First-principles data

Task: estimate the PBEsol on r²SCAN+rVV10 geometries result for a free-standing (010) slab of monoclinic (P21/c) ZrO₂ with 6 cation layers (εxx = εyy = +3%, clean slab) (remark: not checked against measurements).
Answer: E_surf (mean of both faces, relative to the equally strained crystal) 1.65 J/m^2, energy relative to the unstrained bulk monoclinic (P21/c) phase 540.5 meV per cation, energy of the corresponding bulk at the same strain with respect to unstrained monoclinic (P21/c) bulk 54.0 meV per cation and absolute vacuum-level difference between the two surfaces 0.00 eV

Task: estimate the one-shot HSE06 on r²SCAN+rVV10 orbitals and geometries result for a free-standing (010) film of 4 cation layers cut from polar orthorhombic (Pca21) Hf0.5Zr0.5O2 (polar axis c, Hf and Zr in alternate planes, bare) (remark: not checked against measurements).
Answer: E_surf (mean of both faces) 1.81 J/m^2, energy measured from that of the bulk P21/c monoclinic structure 818.1 meV per cation and bulk energy of the parent phase with respect to monoclinic P21/c bulk 66.1 meV per cation

Q: What does r²SCAN on r²SCAN+rVV10 geometries give for a free-standing (110) film of 8 cation layers cut from tetragonal (P42/nmc) HfO2 (indexed on a 3.6 × 3.6 × 5.2 Å cell, in-plane lattice relaxed, with areas as cut, bare) (remark: not checked against measurements)?
A: The E_surf (mean of both faces) is 1.81 J/m^2, the energy measured from that of the bulk P21/c monoclinic structure is 515.1 meV per cation, the bulk energy of the parent phase with respect to monoclinic P21/c bulk is 147.5 meV per cation and the absolute vacuum-level difference between the two surfaces is 0.02 eV.